First-principles data

According to BEEF-vdW + harmonic transition-state theory on rescaled rev-vdW-DF2 geometries and vibrations, outward migration of boron at Rh(100) (B coverage 1.7 nm⁻², lowest-energy subsurface site (depth ≤ 2.15 Å) → lowest-energy adsorption site) (remark: not checked against measurements) has a log₁₀ rate constant (s⁻¹) at 200 °C of 10.1, a log₁₀ rate constant (s⁻¹) at 300 °C of 10.7 and a log₁₀ rate constant (s⁻¹) at 400 °C of 11.1.
According to RPBE + harmonic transition-state theory on rescaled rev-vdW-DF2 geometries and vibrations, silicon in-diffusion at Cu(100) (Si coverage 1.7 nm⁻², inward, lowest-energy surface site → lowest-energy site at 2.15–4.3 Å depth) (remark: not checked against measurements; a whole plane shifted sideways, so it may depend on the slab's size; the saddle leads to a state with a displaced host atom) has a log₁₀ rate constant (s⁻¹) at 200 °C of -10.4, a log₁₀ rate constant (s⁻¹) at 300 °C of -6.4 and a log₁₀ rate constant (s⁻¹) at 400 °C of -3.6.
According to BEEF-vdW + harmonic transition-state theory on rescaled rev-vdW-DF2 geometries and vibrations, inward diffusion of F at the Si-terminated TaSi2(10-12) surface (the most weakly bound atom of an adsorbed layer of 9.8 F atoms/nm² (10 per cell), with the others left on the surface, from its most stable site on the surface to that up to 2.15 Å deep) (remark: not checked against measurements; the layer reconstructs the surface, and other reconstructions may be lower; metastable, as a structure with a displaced host atom lies lower; a lower minimum on the outer side makes the barrier from there higher; the saddle leads to a state with another adatom moved) has a log₁₀ rate constant (s⁻¹) at 200 °C of -22.4, a log₁₀ rate constant (s⁻¹) at 300 °C of -16.3 and a log₁₀ rate constant (s⁻¹) at 400 °C of -11.9.
At the rev-vdW-DF2 + harmonic transition-state theory level, nitrogen in-diffusion at Mo(111) (adsorbed nitrogen at 5.8 atoms per nm² (3 per cell), only the most loosely bound atom leaving the adlayer, from its most favorable surface site to its most favorable site at most 2.15 Å below the surface) (remark: not checked against measurements) shows a log₁₀ rate constant (s⁻¹) at 200 °C of -14.5, a log₁₀ rate constant (s⁻¹) at 300 °C of -9.7 and a log₁₀ rate constant (s⁻¹) at 400 °C of -6.4.